DFT results

formula & symmetry & theory & result \\
\hline
Li6 Mo1 N4 & P4_2/nmc & r2SCAN & formation energy -0.9 eV per atom \\
LiBH4 & F-43m & r2SCAN & volume 8 Å³ per atom \\
Cl5 Rb1 Zr1 & C2/m & r²SCAN+rVV10 & volume 28 Å³ per atom \\
GeSiAs2 & P63/mmc & r²SCAN+rVV10 & volume 23 Å³ per atom \\